CaSc2AlO in P4/mmm by r2SCAN meta-GGA => mean Bader basin volume (Ca) 13.0 Å³, mean Bader basin volume (Sc) 13.6 Å³, mean Bader basin volume (Al) 38.4 Å³, mean Bader basin volume (O) 12.9 Å³
SrIn(BF₄)F₂ in P1 by r2SCAN+rVV10 => mean Bader basin volume (Sr) 17.2 Å³, mean Bader basin volume (In) 36.0 Å³, mean Bader basin volume (B) 1.0 Å³, mean Bader basin volume (F) 15.9 Å³
K₂Mo₂O₇ in C2/m by r2SCAN meta-GGA => mean Bader basin volume (K) 20.3 Å³, mean Bader basin volume (Mo) 11.7 Å³, mean Bader basin volume (O) 20.5 Å³
La2Ag4ZnAl3 in P-4m2 by r2SCAN meta-GGA => mean Bader basin volume (La) 23.6 Å³, mean Bader basin volume (Ag) 26.9 Å³, mean Bader basin volume (Zn) 17.2 Å³, mean Bader basin volume (Al) 13.7 Å³
Ba3Si2As4 in C2/c by r2SCAN+rVV10 => mean Bader basin volume (Ba) 29.1 Å³, mean Bader basin volume (Si) 16.0 Å³, mean Bader basin volume (As) 38.1 Å³
BaZn(TeO3)Cl2 in Pnma by r2SCAN meta-GGA => mean Bader basin volume (Ba) 24.6 Å³, mean Bader basin volume (Zn) 11.2 Å³, mean Bader basin volume (Te) 23.4 Å³, mean Bader basin volume (Cl) 31.8 Å³, mean Bader basin volume (O) 14.9 Å³
Zr₆PtC₄ in Cmcm by r2SCAN meta-GGA => mean Bader basin volume (Zr) 13.1 Å³, mean Bader basin volume (Pt) 28.3 Å³, mean Bader basin volume (C) 15.1 Å³
Ta₂Pd₉Ga in P4/mmm by r2SCAN meta-GGA => mean Bader basin volume (Ta) 12.9 Å³, mean Bader basin volume (Pd) 15.8 Å³, mean Bader basin volume (Ga) 12.8 Å³